Simulation summary

## CrB-type ScSi (100) [Cmcm, no. 63], 7.9 Å film
r2SCAN results
mean nearest-neighbour distance: 2.569 Å
slab thickness d between the centres of the outermost atoms: 6.071 Å
separation of the closest pair of atoms: 2.345 Å